First-principles data

hexagonal tungsten(VI) oxide (P6/mmm, hexagonal) by r²SCAN -> elastic constant C33 609.5 GPa, elastic constant C44 63.63 GPa, Poisson's ratio (Hill average) 0.241, longitudinal speed of sound in a polycrystal 7.458 km/s, transverse speed of sound in a polycrystal 4.357 km/s, elastic Debye temperature 582.4 K [expt.: WO3 (phase not stated): Debye temperature 380 K (1 to 55 K, calorimetric, heat capacity)]